r2SCAN meta-GGA gives a Hf atom (bonded to 6 O at 1.96 to 2.61 Å; 2.8 Å from the defect's centre; 2.8 Å into the monoclinic HfO2(010) from the electrode's outer plane) at an O vacancy (3.9 Å into the monoclinic HfO2(010) from the electrode's outer plane) in a stack of W(110)–monoclinic HfO2(010)–W(110) junction with O added at an areal density of 5.6 nm⁻² (remark: one small model of the interface; includes a wider rearrangement of the stack) a Bader charge of Hf (ground state) of 2.55 e and a gain of electrons on the atom with a core hole (in the bands within about 1 eV of the Fermi level) of 0.41.
r2SCAN meta-GGA predicts that Hf diffusion via vacancies in NNb (P-6m2, No. 187) (on Nb's site, paired with a vacancy of Nb) has a Bader charge of Hf (at the transition state) of 1.99 e, a magnetic moment of Hf (at the transition state) of 0.04 μB, a relaxation volume (at the transition state) of -0.4 Å³ and a shortest Hf-N distance (at the transition state) of 2.21 Å.
r2SCAN on r2SCAN+rVV10 geometries predicts that a Hf atom (in a molecule with no bond to the surface; bonded to 4 N) of intact adsorbed Hf(NEtMe)4 on β-Si3N4(0001) with 6.0 NH2 and 6.0 NH per nm² (coverage 0.67 per nm²) has a Bader charge of Hf (ground state) of 2.32 e, a Bader charge of Hf (with the core hole, counting its charge) of 2.30 e and an adsorbate's gain of Bader electrons with the core hole (which overstates the charge transfer) of 0.07.
r2SCAN on r2SCAN+rVV10 geometries gives a surface Hf atom (bonded to 6 O, and to O of the adsorbate; 1.6 Å below the adsorbate-free surface's top heavy atom) beside the adsorbed product of the step O-Sn(NMe2)3* + H2O → O-Sn(NMe2)2(OH)* + HNMe2 (earlier: Sn(NMe2)4 binds at O-H and loses NMe2 as HNMe2) on hydroxylated (-111) surface of monoclinic HfO2 with 2.3 terminal and 2.3 bridging OH groups per nm² (coverage 0.76 per nm²) (remark: the product may have lower forms) a Bader charge of Hf (ground state) of 2.68 e and a Bader charge of Hf (with the core hole, counting its charge) of 2.83 e.
r2SCAN meta-GGA gives Hf diffusion via vacancies in Si2Zr (Cmcm, No. 63) (on Zr's site, paired with a vacancy of Zr, axes c < a < b) a Bader charge of Hf (in the lowest state) of 1.45 e, a magnetic moment of Hf (in the lowest state) of 0 μB, a relaxation volume (in the lowest state) of -9.9 Å³ and a shortest Hf-Si distance (in the lowest state) of 2.66 Å.
r2SCAN meta-GGA predicts that the N(O)–Y(Zr) complex in HfO4Zr (Pc, No. 7) (polar orthorhombic phase, Hf and Zr in alternate (001) planes, charge 0, on the O site with 2 Hf at 2.04 to 2.13 Å and 1 Zr at 2.17 Å, atom: Hf with 6 O at 2.05 to 2.21 Å and 1 N at 2.14 Å, 2.1 Å from the defect) has a Bader charge of Hf (ground state) of 2.58 e and a change in the Bader charge of Hf (from the perfect crystal) of -0.08 e.
r2SCAN meta-GGA gives Hf_i in a-SiN:H ([H] = 20 at.%) (charge +4, mean over cells' lowest sites) (remark: the glass is a bond-switching model) a Bader charge of Hf of 2.50 e and a net spin moment of 0.0 μB.
r2SCAN meta-GGA gives an excess Hf atom in non-crystalline Ta50C25N25 (relaxed from the largest voids, mean over sites) (remark: a learned potential made the glass) a Bader charge of Hf (at rest) of 1.72 e, a Bader volume of Hf (at rest) of 12.3 Å³, a magnetic moment of Hf (at rest) of 0 μB and a distance from Hf to its nearest atom (at rest) of 2.14 Å.
r2SCAN meta-GGA gives (111) cleavage through a layer of substitutional Hf on Ir sites in Ir (Fm-3m, No. 225) (3.91 Hf per nm² or 1 per 4 primitive cells of the plane, neutral cell, cut between atomic planes 2.22 Å apart, with Hf on the relaxed surface after cleaving) a Bader charge of Hf of 1.80 e, a shortest Hf-Ir distance of 2.73 Å and a height of Hf above the outermost host atom of 0.26 Å.
r2SCAN meta-GGA gives the Hf(La)–Si(La) complex in hexagonal La2O3 (charge +2, atom: Hf with 6 O at 2.08 to 2.18 Å, part of the defect) a Bader charge of Hf (ground state) of 2.60 e.
r2SCAN meta-GGA predicts that the F(O)–Hf(Al) complex in alpha-Al2O3 (R-3c, No. 167) (charge 0, atom: Hf with 5 O at 2.05 to 2.13 Å, 1 F at 2.17 Å and 1 Al at 2.62 Å, part of the defect) has a Bader charge of Hf (ground state) of 1.75 e.
r2SCAN meta-GGA gives the F(O)–N(O) complex in HfO4Si (I4_1/amd, No. 141) (charge 0) a Bader charge of Hf (one atom 3.3 Å from the defect's centre) of 2.69 e, a Bader charge of Hf (one atom 3.4 Å from the defect's centre) of 2.73 e, a Bader charge of O (mean over 2 atoms 3.8 Å from the defect's centre) of -1.48 e, a Bader charge of O (mean over 2 atoms 3.9 Å from the defect's centre) of -1.48 e, a Bader charge of Si (one atom 4.7 Å from the defect's centre) of 3.18 e and a Bader charge of Si (one atom 4.9 Å from the defect's centre) of 3.19 e.